Computed values

aluminium (Fm$\bar{3}$m), in compression along [110], other stresses relaxed; r2SCAN; length of the most stretched Al–Al bond at 0% compressive strain: 2.820 Å; length of the most stretched Al–Al bond at 0.8% compressive strain: 2.825 Å; length of the most stretched Al–Al bond at 2% compressive strain: 2.833 Å; length of the most stretched Al–Al bond at 4% compressive strain: 2.848 Å; length of the most stretched Al–Al bond at 6% compressive strain: 2.863 Å; length of the most stretched Al–Al bond at 8% compressive strain: 2.878 Å